Task: estimate the r2SCAN meta-GGA result for Au at the bcc Mo Σ11 (332)[1-10] symmetric tilt boundary (Mo substitutional site, 3.8 Å off the boundary plane, 1 solute/0.93 nm²) (remark: this method missed its lab check).
Answer: impurity segregation energy with respect to the substitutional position in bulk Mo (negative = attractive) -0.45 eV

Task: estimate the r2SCAN meta-GGA result for an In atom (bonded to 6 O; 2.23 Å from the defect) at an O vacancy (charge +2; the missing O was bonded to 4 In; nearest metals In at 2.2 Å, In at 2.6 Å, In at 2.7 Å, In at 3.1 Å and In at 3.6 Å) in amorphous In-Ga-Zn oxide (In:Ga:Zn = 3:1:1) (remark: not checked against measurements; a learned potential made the glass; without the cell's charged background, about 0.2 eV higher per unit of positive charge; with the core hole its sign may differ).
Answer: In 1s BE shift (initial state only) vs. mean In BE of the defect-free film 0.23 eV and initial-state In 1s core-level binding energy shift relative to the same atom in the defect-free structure 0.19 eV